| crystal | symmetry | functional | Heyd–Scuseria–Ernzerhof (HSE06) energy gap Eg [eV] |
|---|---|---|---|
| Ba3CuNiO5 | Pmmn | HSE06 | 2.71 |